Simulation summary

r2SCAN meta-GGA predicts that Tc on Ga's site in β-Ga2O3 (space group C2/m) (on the Ga site with 6 O neighbours at a mean 2.00 Å, net spin 1 μB at charge +3 and 2 μB at charge +2, in a metastable form at charge +3) (remark: one charge would lose its carrier to a band; such values missed their lab check) has an effective harmonic phonon energy of the q = +3 potential energy curve in the +3/+2 configuration coordinate diagram of 31 meV, a ΔE<sub>rel</sub> at q = +2, initial geometry q = +3 of 0.79 eV, an electron–phonon coupling strength (Huang–Rhys factor) in charge state +2, from the geometry of charge state +3 of 18, an effective harmonic phonon energy of the q = +2 potential energy curve in the +3/+2 configuration coordinate diagram of 35 meV and a luminescence band width at 0 K for capture of an electron by the defect with charge +3 of 0.47 eV. transition-state theory on rev-vdW-DF2//r2SCAN+rVV10 gives Mo(CO)6 adsorbed on a full inhibitor layer of ethanol (bound by EtOH → C2H5O* + ½ H2; 5.9 per nm²), less one molecule per cell, on Mo(110) (clean surface) (lateral cell area: 1.54 nm²) (remark: not checked against measurements; the adsorbed molecule has taken so much charge that it has all but reacted; the inhibitors move aside, over an unknown barrier; the reference layer relaxed to a lower form; with estimated vibrations) an Arrhenius activation energy for molecular desorption (250 °C) of 3.06 eV, a 150 °C rate constant for desorption as the intact molecule, as log10(k/s⁻¹) of -16.0, a 250 °C rate constant for desorption as the intact molecule, as log10(k/s⁻¹) of -9.0 and a 350 °C rate constant for desorption as the intact molecule, as log10(k/s⁻¹) of -4.2. rev-vdW-DF2 gives cyclo[C(CH<sub>2</sub>CH<sub>3</sub>)(SiI<sub>3</sub>)CHCHCHCH](ads) → cyclo[C(CH<sub>2</sub>CH<sub>3</sub>)(SiI<sub>2</sub>)CHCHCHCH](ads) + I(ads) over Si-terminated CoSi<sub>2</sub> (111) (remark: not checked against measurements) a reaction energy at infinite separation of the adsorbed species of -1.49 eV. ωB97M-V/SMD//B3LYP-D4 with 12 explicit outer waters plus a DLPNO-CCSD(T) correction found without them gives coordination of the HO<sub>2</sub>⁻ anion to [Sc(HO<sub>2</sub>)<sub>2</sub>(H<sub>2</sub>O)<sub>4</sub>]⁺ in water to yield neutral [Sc(HO<sub>2</sub>)<sub>3</sub>(H<sub>2</sub>O)<sub>3</sub>] and release one H<sub>2</sub>O (ligand, in any protonation state: peroxide) (remark: the same calculation in ωB97M-V/SMD missed its lab check; the method's mean absolute error on like measurements is 2.3 log units) a binding constant expressed as log10 K at 25 °C of 3.8. optB88-vdW//r2SCAN+rVV10 predicts that the reaction O-H* + WCl5 → O-WCl4* + HCl at a full inhibitor layer of acetic acid (bound by AcOH + OH* → C2H3O2* + H2O; 3.4 per nm²), less one molecule per cell, on amorphous SiO<sub>2</sub> with 4.1 OH/nm² (lateral cell area: 1.45 nm²) (remark: not checked against measurements; one patch of a glass that a learned potential made; the slab has a lower form) has a reaction energy from the separated reactants to the separated products of -0.20 eV. DFT-LDA gives monoclinic (P21/c) ZrO2 with Y on 3.12% of the cation sites and Nb on 3.12% of the cation sites (stress-free, one quasi-random Zr30YNbO64 cell) (remark: not checked against measurements) an energy referenced to the polar Pca21 structure of -36.9 meV per formula unit. r2SCAN+rVV10 gives (Ga, Sb) co-doped rutile TiO<sub>2</sub> with 1 Ga and 1 Sb on Ti sites in 8 formula units (stress-free Imm2 phase, lowest-energy configuration sampled) (remark: not checked against measurements) an effective CN of Sb atoms of 6, a maximum deviation of antimony from its ideal crystallographic position of 0.00 Å, an average bond length at the Ga sites of 1.981 Å, a shortest bond distance involving gallium of 1.972 Å, an effective CN of Ga atoms of 6 and a maximum deviation of gallium from its ideal crystallographic position of 0.02 Å. LC-ωPBE-D3(BJ)/SMD//B3LYP-D4 gives the aqueous cleavage of the Si-N bond of SiH-NH at a corner of the cage Si4(NH)6, whose other corners bear H (a cluster model of silicon nitride) by acid hydrolysis with H3O⁺ (3 further explicit waters, etchant at 1 mol/L, an alternative to the lowest path found, associative path) (remark: this method missed its lab check; rough, as a constrained structure stands in for a saddle; a structure keeps a stray imaginary mode; ωB97M-V's Si-N barriers are far below those from measured etch rates) a Δ‡G at 25 °C (greatest increase from the reactants or any preceding local minimum) of 12.3 kJ mol⁻¹. r2SCAN+rVV10 predicts that the etch step HF(g) → F (on 1 Ir) + H (on 1 O) (HF splitting its H-F bond, starting over Ir and O) on Ir(111), with a quarter layer of O in fcc hollows (2×2) (lateral cell area of 1.02 nm²) has a r(F-H) at the TS, bond broken of 1.06 Å and a minimum possible magnitude of the TS imaginary frequency of 339 1/cm. r2SCAN on r2SCAN+rVV10 geometries gives lanthanum substituted on the hafnium site at the 180° domain wall on (100) in ferroelectric Pca2_1 Hf<sub>0.5</sub>Zr<sub>0.5</sub>O<sub>2</sub> (with the tetragonal pattern reversed and the polar layers in register, cations ordered in planes that alternate along c, charge -1, defect at (0, 0, 0) of the non-polar parent's cell, one defect per 51 Å² of wall, wall moving with oxygen crossing the cation plane) (remark: not checked against measurements) an activation energy for motion of an equal area of pristine domain wall of 0.105 eV. GGA-PBEsol predicts that titanium incorporated on the nickel sublattice in MnP-type nickel monosilicide (remark: not checked against measurements) has a relaxation volume of 8.6 Å³, a biaxial strain coefficient of the formation energy, (001) plane, tensile strain positive of -68 meV/% and a slope of defect formation energy vs. axial tensile strain, uniaxial stress in the [100] direction of -32 meV/%. RPBE//r2SCAN+rVV10 predicts that the etch reaction YF3(s) + Hacac(g) → YF2(acac)(g) + HF(g) of bulk solid phase of YF<sub>3</sub> (space group Pnma) (remark: only r2SCAN+rVV10 has a lab check's verdict) has an overall ΔE per removed atom of 2.01 eV. PBEsol on rescaled r2SCAN geometries predicts that Rh (rhodium) (space group No. 225) (remark: not checked against measurements) has an area-normalized bulk ballistic conductance G<sub>bal</sub>/A along [10-1] at 300 K of 2.33 ×10¹⁵ S/m². rev-vdW-DF2//r2SCAN+rVV10 predicts that the etch step (*Si)SiF3 + *Si-F → *Si + *Si + SiF4(g) (SiF4 leaving, with a neighbour's F; once the site has reacted with 2 F2) on Si(111) with one F on each top Si atom (lateral cell area of 1.15 nm²) (remark: r2SCAN+rVV10 missed its lab check on desorption; an adsorbed atom starts beneath the surface) has an energy of reaction with the products at infinite separation of -0.28 eV and an E<sub>des</sub>(product) of 0.26 eV. transition-state theory on RPBE with r2SCAN+rVV10's prefactor gives an isolated Cu adatom on Cu(110) biaxially stretched by 1.5% (remark: not checked against measurements; the prefactor is assumed, and may be tenfold off) a surface exchange rate per path for the adatom at 25 °C of 4.3e+06 s⁻¹, a surface exchange rate per path for the adatom at 100 °C of 6.1e+07 s⁻¹, a surface exchange rate per path for the adatom at 250 °C of 1.3e+09 s⁻¹ and a surface exchange rate per path for the adatom at 400 °C of 6.7e+09 s⁻¹. DD-r2SCAN gives a zinc vacancy in InGaZnO<sub>4</sub> (IGZO) (space group No. 10) (ordered-cation model, N↑ − N↓ equivalent to 0 μB at q = 0 and 1 μB at q = -1, q = 0 not in its lowest-energy configuration but a metastable one) (remark: one charge is never the lowest (negative U); may be a broken-symmetry spin state; such values missed their lab check) a luminescence band width at 0 K for capture of an electron by the defect with charge 0 of 0.46 eV.